{"formula": "sapphire (aluminum oxide)", "case": "point defect Hg_Al, spin state with total moment 1 μB for defect charge 0 and 0 μB for defect charge -1", "xc": "DD-r2SCAN + one-dimensional multiphonon theory with HSE06 coupling", "remark": "from an extrapolated curve; other routes probably dominate; such values missed their lab check badly, and real capture can be far faster", "hole-capture cross section of the -1 charge state at 300 K, direct multiphonon process [cm²]": 3.5e-21}
{"formula": "4H-SiC", "sg": "P63mc", "case": "B on C's site next to a vacancy of Si, on the hexagonal site of Si and the quasi-cubic site of C, net spin 0 μB at charge +3 and 1 μB at charge +2", "xc": "HISS + one-dimensional multiphonon theory with HSE06 coupling", "remark": "it has rearranged away from the named sites; the spin is unsure; may be a broken-symmetry spin state; one charge is never the lowest (negative U); the repulsion is overstated; such values missed their lab check badly, and real capture can be far faster", "hole-capture cross section of the +2 charge state at 300 K, direct multiphonon process [cm²]": 2e-21}